With r2SCAN meta-GGA, we obtain for HfMnGe (hafnium manganese germanide) (space group P4/nmm) a magnetic moment of 1.07 μB per atom.

With r2SCAN meta-GGA, we obtain for RbLa₂NbO₆ (rubidium lanthanum niobium oxide) (space group C2/m) a mean Bader basin volume (Rb) of 22.8 Å³, a mean Bader basin volume (La) of 18.7 Å³, a mean Bader basin volume (Nb) of 10.4 Å³ and a mean Bader basin volume (O) of 15.2 Å³.